Computed values

With DFT (r2SCAN), we obtain for tetragonal Cu1 La1 Pt1 Sn2 in P4/nmm a bare Drude plasma energy of 4.97 eV, a smallest principal Drude plasma energy ħω_p of 4.14 eV, a first (lowest) plasmon energy of 12.96 eV, a solar absorptance of an opaque sample of 44 %, a T_lum (film thickness 10 nm) of 30 % and a hyperbolic window width of 0.00 eV.

With r2SCAN shifted to the HSE06 gap, we obtain for BaAgCr2O8 in P-1 a refractive index at 589 nm at 31° to the c axis of 1.51, a refractive index n at 51° from [010] (λ = 589 nm) of 2.22 and a refractive index n at 45° from [010] (λ = 589 nm) of 2.48.